| formula | symmetry | case | theory | remark | result |
|---|---|---|---|---|---|
| wurtzite AlN | P63mc | interstitial H next to interstitial N, charge -2, Cs symmetry | HSE06 at r2SCAN's lattice | - | mean bond length d_H–Al from the defect H to its 2 nearest Al atoms (72-atom host supercell, 1×1×1 k-mesh) 1.761 Å; N-N bond distance at the defect in a 72-site cell with one k-point 1.521 Å |
| SiH-covered Si-terminated NiSi₂(111) | - | 1.15 nm² cell | r2SCAN+rVV10//rev-vdW-DF2 | not checked against measurements; at best metastable in rev-vdW-DF2 | E_f per adsorbate at 11.3 nm⁻² (average, referenced to SiH₄(g) and H₂(g)) -0.16 eV |
| organosilicate glass (SiCOH) with CH2 as a quarter of its bridges (modelled as Si32C16O48H32) | - | reaction Si-O + HCl → Si-Cl + H-O of one molecule with one Si-O bond, at one 1.62 Å bond picked as typical, with the attacked Si bonded to 4 O, and the leaving O to 2 Si at an angle of 144° to the bond | PBE0-D3(BJ) on r2SCAN+rVV10 geometries | barely checked against measurements; the glass is a bond-switching model; probably about 0.2 eV too low, to judge by coupled cluster on molecules; the attacked bond doesn't fully break | transition-state energy relative to the gas-phase molecule and pristine glass 1.44 eV; activation energy relative to the molecule's lowest-energy state next to the bond 1.76 eV |
| isolated neutral Ge–Bi atom pair | - | lowest electronic state found, head-on collision, by centre-of-mass energy | scalar-relativistic Hartree-Fock | not checked against measurements; lacks spin-orbit coupling, which matters here | r_min(E = 1 eV) 2.152 Å; r_min(E = 3 eV) 1.974 Å; r_min(E = 10 eV) 1.728 Å; r_min(E = 30 eV) 1.472 Å; r_min(E = 100 eV) 1.185 Å |
| gaseous Ru(OMe)3⁺ | - | triplet, cation of: trimethoxoruthenium | ωB97X-D3(BJ) | - | Hirshfeld charge q(Ru) 0.84 e; Hirshfeld charge of the least positive methoxo (OCH₃) ligand 0.04 e; most positive Hirshfeld (stockholder) charge on a coordinated methoxy group 0.06 e; Hirshfeld spin population on the Ru atom 1.51; lowest net spin population on one methoxy moiety from Hirshfeld partitioning 0.14; highest Hirshfeld spin population among the individual methoxo ligands 0.17 |
| Ru(0001) (clean surface) | - | reaction HfCp(NMe2)3 → Hf(C5H5)(NMe2)2* + NMe2* (HfCp(NMe2)3 = (cyclopentadienyl)tris(dimethylamido)hafnium) at a full inhibitor layer of 3-hexyne (bound by hexyne → C6H9* + ½ H2; 3.2 per nm²), less one molecule per cell,, 1.57 nm² cell, gas at 10 Pa | transition-state theory on rev-vdW-DF2//r2SCAN+rVV10 | not checked against measurements; the product can fall back, so it assumes a further step that takes 1 s; with estimated vibrations | log10(r_net / s⁻¹) per site at 150 °C, competing reactions neglected -31.8; log10(r_net / s⁻¹) per site at 250 °C, competing reactions neglected -29.6; log10(r_net / s⁻¹) per site at 350 °C, competing reactions neglected -28.1 |
| amorphous ternary oxide containing gallium and zinc in a mole ratio of 1 to 1 | - | Zn atom (with a share of the trapped electrons; neighbours O at 2.02, 2.03 and 2.47 Å; nearest metal Zn at 2.41 Å; 2.78 Å from the defect) at interstitial H (charge -1; as a hydroxyl; nearest metals Ga at 2.5 Å, Ga at 2.5 Å, Zn at 2.5 Å, Zn at 2.6 Å and Zn at 2.8 Å) | r2SCAN ΔSCF | not checked against measurements; a learned potential made the glass; metals trap two of the electrons, and in HSE06 such forms are almost never as stable as charge +1; without the cell's charged background, about 0.2 eV higher per unit of positive charge | Zn 2p core-level binding energy shift relative to the Zn average in the defect-free film -0.14 eV |
| the gas-phase dissociative electron attachment e⁻ + IrFCl3 → IrFCl2⁻ + Cl | - | - | CCSD(T)//ωB97X-D3(BJ) | not checked against measurements | Eth (thermochemical, 0 K) -1.00 eV |
| H-passivated GaN(0001), except at the reaction site | - | reaction H2(g) + Cl* → H* + HCl(g) (exchange with a surface group; the molecule's H atom bonds to the surface group's Cl atom, and the rest of the molecule stays on the surface) at a surface Ga atom, H on three top atoms in four, a neighbouring Ga bears H, 1.05 nm² cell | r2SCAN+rVV10 | not checked against measurements | energy of adsorption before reaction, with negative values for bound states -0.29 eV; energy of the separated products relative to the separated reactants 1.17 eV |
| a parallel bilayer of SnSe2 on ZrSe2 with its upper layer shifted 7/12 of the cell's long diagonal from AbC CaB stacking | - | sites lettered from the bottom, anions in capitals, strained to a common lattice, AbC AbC is at 1/3 | r2SCAN+rVV10 | not checked against measurements | stacking energy relative to AbC AbC 22.00 meV per unit cell; interlayer gap Δz between the interfacial atomic planes 3.237 Å; dipole potential step (upper vacuum relative to lower vacuum) -34.2 mV |
| gas-phase ion-pair formation e⁻ + MoCl(NCMe) → MoCl⁻ + MeCN⁺ + e⁻ | - | NCMe: acetonitrile | ωB97M-V//ωB97X-D3(BJ) | not checked against measurements; a ground state's spin is unsure | Eth (thermochemical, 0 K) 12.06 eV |
| dissociative electron attachment to gas-phase CF₂BrCF₂Br yielding Br⁻ and CF₂BrCF₂ | - | parent molecule: 1,2-dibromotetrafluoroethane | PBE0-D3(BJ)//ωB97X-D3(BJ) | not checked against measurements | Eth (thermochemical, 0 K) -0.51 eV |
| non-crystalline In–Ga–Zn oxide with [In]:[Ga]:[Zn] = 4:2:3 | - | In atom (with a share of the trapped electrons; neighbours O at 2.13, 2.13, 2.22 and 2.31 Å; nearest metal Ga at 2.57 Å; 3.84 Å from the defect) at interstitial H (charge -1; as a hydroxyl; nearest metals Zn at 2.4 Å, Zn at 2.6 Å, Ga at 2.7 Å, In at 2.8 Å and In at 2.8 Å) | DFT (r2SCAN) | such values missed their lab check, which had only other elements; a learned potential made the glass; metals trap two of the electrons, and in HSE06 such forms are almost never as stable as charge +1 | C_Q(¹¹⁵In) -387 MHz; η (EFG) 0.89 |
| gas-phase reaction SiMe3(NEt2) + HF → SiMe3F + HNEt2 | - | - | transition-state theory on PBE0-D3(BJ) | not checked against measurements; the barrier from the reactants' complex may be much higher | common logarithm of the pseudo-unimolecular rate constant in s⁻¹ at 200 °C with the co-reactant at 100 Pa 0.2; common logarithm of the pseudo-unimolecular rate constant in s⁻¹ at 300 °C with the co-reactant at 100 Pa 0.5; common logarithm of the pseudo-unimolecular rate constant in s⁻¹ at 400 °C with the co-reactant at 100 Pa 0.7 |
| zircon (ZrSiO₄) | - | Zr vacancy, charge -3, spin 1/2, about Cs symmetry, nucleus: Zr with 8 O at 2.10 to 2.31 Å, 4.22 Å from the atom with the most spin | r2SCAN on HSE06 geometries | this charge is never the stable one; the state is in doubt | ⁹¹Zr nuclear quadrupole coupling constant (NQCC) -27.1 MHz; ∫(ρ↑ − ρ↓) dV over the atom's Voronoi cell 0.000 electrons |
| clean Ge(001)-2×1 with −1.5% in-plane biaxial strain | - | reaction BH3(g) → BH2* + H* (dissociative adsorption) at the two atoms of one dimer (bare Ge and bare Ge), 2.48 nm² cell | rev-vdW-DF2//r2SCAN+rVV10 | r2SCAN+rVV10 missed its lab check on barriers; other bonds change too | barrier for the reverse reaction 0.21 eV |
| gas-phase negative ion formation via e⁻ + ZrI₂ → ZrI⁻ + I | - | - | CCSD(T)//ωB97X-D3(BJ) | not checked against measurements | Eth (thermochemical, 0 K) 2.55 eV |
| the reaction AlBrCl* → AlCl* + Br* on Al-terminated Al3Ti(110) | - | - | rev-vdW-DF2 | - | Al–Br distance in the transition state, breaking bond 3.15 Å; absolute value of the transition-state imaginary frequency, frozen slab 52 cm⁻¹; net Bader charge on the adsorbate in the activated complex -0.91 e; zero-point energy contribution to the forward activation barrier -0.01 eV |
| an O vacancy in amorphous In-Zn oxide (In:Zn = 5:1) | - | - | HSE06 (relaxed in HSE06) | a learned potential made the glass; not checked against measurements | σ(Em) for long-range migration from the deepest site, over samples, q = +2 0.21 eV |
| polar orthorhombic ZrO₂ | - | C in an interstitial position | G₀W₀@r2SCAN + r2SCAN relaxation energies | a lower state may be missing; the host's gap may be too narrow; not converged with the cell's size; not checked against measurements | transition level ε(4+/2+) measured from the VBM 2.67 eV; transition level ε(2+/0) measured from the VBM 3.33 eV; transition level ε(0/-) measured from the VBM 3.51 eV; transition level ε(-/2-) measured from the VBM 3.72 eV |
| non-crystalline In–Ga–Zn oxide with [In]:[Ga]:[Zn] = 5:1:3 | - | 13 O atoms (those within 4 Å of the defect) at an O vacancy (charge 0; the missing O was bonded to 4 In; nearest metals In at 1.8 Å, In at 2.2 Å, In at 2.3 Å, In at 2.5 Å and In at 3.7 Å) | DFT (r2SCAN) | not checked against measurements; a learned potential made the glass | initial-state contribution to the mean oxygen 1s binding-energy shift from the same atoms in the absence of the defect 0.05 eV |
| second transition state in the aqueous oxidation of the Si-Si bond of SiH2-Si on an edge of a ten-atom cage cut from silicon and capped with H, as on a (100) face (a cluster model of silicon) by H2O2 | - | 3 further explicit waters, etchant at 1 mol/L, multistep oxidation; at this point: Si-O forms, Si-Si breaks and O-O breaks | ωB97M-V/SMD//B3LYP-D4 | - | Wiberg bond index (WBI) for the Si-Si bond to the departing group 0.84; q_IAO(central Si) 0.20 e; IAO charge on the leaving Si 0.37 e; forming-bond Si–O Wiberg index 0.10 |
| gas-phase reaction Ga(NMe2)3 → GaH(NMe2)2 + MeN=CH2 | - | - | r2SCAN-D4//PBE0-D3(BJ) | not checked against measurements | single-step barrier height in enthalpy at 298 K 171.7 kJ/mol |
| isolated neutral Zr–Pb atom pair | - | lowest electronic state found, the interaction energy over the bare nuclei's repulsion | scalar-relativistic r2SCAN | not checked against measurements | screening function at an interatomic distance of 0.35 Å 0.0815; screening function at an interatomic distance of 0.4 Å 0.0642; screening function at an interatomic distance of 0.45 Å 0.0506; screening function at an interatomic distance of 0.5 Å 0.0402; screening function at an interatomic distance of 0.6 Å 0.0266; screening function at an interatomic distance of 0.7 Å 0.0183 |
| amorphous In-Ga-Zn oxide (In:Ga:Zn = 10:1:1) | - | In atom (bonded to 5 O at 2.05 to 2.37 Å), defect-free, quenched sample 3 | r2SCAN with semicore states | such values missed their lab check, which had only other elements; a learned potential made the glass | C_Q(¹¹⁵In) -142 MHz |
| interstitial O in a non-crystalline In-Ga-Zn mixed oxide (In:Ga:Zn = 2:1:1 by moles of metal) | - | at a site where it rests at charge 0 as a peroxide ion, with O bonded to Zn at 2.09 Å, Zn at 2.13 Å, In at 2.36 Å, and O bonded to Ga at 1.95 Å, Zn at 2.08 Å, In at 2.36 Å, Fermi level at the conduction band minimum, against ½O2 | hybrid DFT (HSE06) | a learned potential made the glass; not checked against measurements, and a related check on crystals missed; one site in one model; includes a lasting rearrangement of the glass | charged-state formation energy (q = -2) -1.03 eV |
| isolated neutral Ca–Ga atom pair | - | lowest electronic state found, relative to the separate atoms | scalar-relativistic r2SCAN | not checked against measurements | two-body interaction energy at 0.5 Å separation 1147.2 eV; two-body interaction energy at 0.6 Å separation 612.5 eV; two-body interaction energy at 0.7 Å separation 356.7 eV; two-body interaction energy at 0.8 Å separation 223.5 eV; two-body interaction energy at 0.9 Å separation 146.2 eV; two-body interaction energy at 1 Å separation 97.31 eV |
| the gas-phase dissociative ionization e⁻ + (CF3)2CHOH → CF3CHOH + CF3⁺ + 2 e⁻ | - | parent molecule: hexafluoroisopropanol | CCSD(T)//ωB97X-D3(BJ) | - | Eth (thermochemical, 0 K) 12.92 eV |
| AlAs | - | H at the As position, charge +2, H relaxed off the site | hybrid DFT (HSE06) | - | distance r(H–Al) to the 2 nearest Al atoms adjacent to H or to its site before relaxation 1.93 Å; spring constant for stretching between hydrogen and each of the 2 closest aluminum atoms adjacent to it or to its initial position 0.1 eV/Å²; H–Al distance (3rd to 4th nearest Al among the neighbors of H and of its initial site) 3.66 Å; H–Al stretching force constant for the 3rd to 4th nearest Al among the neighbors of H and of its initial site -0.2 eV/Å² |
| a-Al₂O₃ with 7.2 F/nm² | - | reaction Al* + 3 F* + 3 H2(g) → Al vacancy + AlH3(g) + 3 HF(g) at a top Al atom (originally bonded to 2 O and 2 F), 1.11 nm² cell | ωB97M-V//r2SCAN+rVV10 | r2SCAN+rVV10 missed its lab check on which materials etch; one patch of a glass that a learned potential made; the surface is metastable, as it has a lower form | ΔE_rxn per atom removed (overall reaction) 8.21 eV |
| Lu₄PdGa₁₂ | Im3̄m | r2SCAN structure | LAK + Boltzmann transport with a constant relaxation time | the same calculation in r2SCAN missed its lab check on Hall coefficients for a constant mean free path | ordinary low-field Hall coefficient RH at 295 K (negative for electrons) -1.56 ×10⁻¹⁰ m³/C |
| Hf₀.₅Zr₀.₅O₂:Er (Pca2₁, 18.8% cation-site substitution, 4.69% of O sites vacant for charge balance) | - | stress-free, one quasi-random Hf13Zr13Er6O61 cell, single domain, axis 1 the long one and 3 along the polarization as counted from fluorite | DFT (r2SCAN) | not checked against measurements; the polar phase is strongly distorted; a more distorted form of the stress-free polar phase is lower | piezoelectric stress constant e31 -0.24 C m⁻²; piezoelectric stress constant e32 -0.78 C m⁻²; piezoelectric stress constant e15 0.07 C m⁻²; piezoelectric stress constant e24 0.69 C m⁻² |